Computed values

crystal  space group  theory  net moment [μB per atom]
europium ruthenium boride EuRu4B4  I4_1/acd, #142  r2SCAN  0.6